Calculated properties

formula  space group  theory  remark  E$_{mix}$ (ref. V$_3$S$_4$ and Fe$_3$S$_4$, both P63/m) [meV/atom]
VFe5S8  Pm  PET-OMat-S (machine-learned potential)  doubtful: the cell and its end members may not have kept one structure  -5.740